Simulation summary

Within AM05, VO2(B) (C2/m) is found to have a magnetic moment of 0.33 μB per atom.

rhombohedral scandium aluminum oxide ScAl₃O₆ (R3, no. 146) was studied in GGA-PBEsol, where its CBM effective mass equals 2.47 m0.

Within r²SCAN, ScCd2 (Fd-3m) is found to have a mass density of 6.843 g/cm³, a mean nearest-neighbor separation of 3.014 Å, a unit cell dimension a of 8.061 Å and an average nearest-neighbor distance at the 6-coordinate Cd site of 2.850 Å.

L10 TiAl (biaxial ε∥ = +2.4%, (100) plane) was studied in GGA-PBEsol, where its volume per atom equals 16.3 A^3/atom.

rhombohedral GeGa₂S₄ (R-3m, no. 166) (at a pressure of 8 GPa) was studied in WC, where its electronic density of states near the Fermi level (within about 0.2 eV) equals 0.167 states/eV per atom.

Within PET-MAD-S 1.6 (machine-learned potential), trigonal indium aluminum antimonide In₂AlSb₃ (P-3m1, no. 164) is found to have a K0 of 54 GPa.

monoclinic CoNiGeSi (P2₁, no. 4) (biaxial ε∥ = +0.8%, (001) plane) was studied in WC, where its electronic density of states near the Fermi level (within about 0.2 eV) equals 0.466 states/eV per atom, its E(ε) − E(0) equals 1.352 meV per atom and its mean biaxial stress (tension positive) equals 2.132 GPa.

VHfS4 (C2/m) was studied in DFT-LDA, where its calculated electronic band gap equals 0.00 eV.

Within PBE+D3(BJ), trigonal TiPI (P3m1, no. 156) (at the lattice parameters of ZrPI) (remark: without LO-TO splitting) is found to have a maximum zone-center phonon frequency (no LO-TO splitting) of 316 cm-1.

orthorhombic Nb₃V₂CN₄ (Amm2, no. 38) (biaxial ε∥ = +4.5%, (010) plane) was studied in LDA (VWN), where its electronic density of states near the Fermi level (within about 0.2 eV) equals 0.429 states/eV per atom.

TiZrC2 (P4/mmm) was studied in GGA-PBEsol, where its E_form equals -0.83 eV per atom.

Within GGA-PBEsol, orthorhombic In₆PNAs₄ (Pmm2, no. 25) is found to have a volume per atom of 25.2 A^3/atom.

orthorhombic zirconium titanium germanide ZrTiGe₂ (Pmmn, no. 59) (at a pressure of 9 GPa) was studied in GGA-PBEsol, where its unit cell dimension a equals 3.714 Å, its lattice constant b equals 7.380 Å, its c-axis lattice parameter equals 4.698 Å, its mass density equals 7.334 g/cm³, its mean nearest-neighbor separation equals 2.606 Å and its minimum first-shell distance around Ge equals 2.576 Å.

Within GGA-PBE, monoclinic Na₂H₂OS (Pm, no. 6) is found to have an E_form of -0.97 eV per atom.

Within GGA-PBE, a two-dimensional (2D) nanosheet of GeAsSe (-1% in-plane uniaxial strain perpendicular to the shortest lattice vector) is found to have an in-plane transverse strain of 0.579 %.

Within GGA-PBEsol, hexagonal sodium thallium indium carbide NaTlIn₂C₂ (P-6m2, no. 187) is found to have an electronic density of states near the Fermi level (within about 0.2 eV) of 0.249 states/eV per atom, an arithmetic mean of the Voigt and Reuss shear moduli of 19.73 GPa, an aggregate Young's modulus Y (VRH) of 52.40 GPa, an elastic tensor component C11 of 118.9 GPa, an elastic tensor component C12 of 77.07 GPa and an elastic tensor component C13 of 17.70 GPa.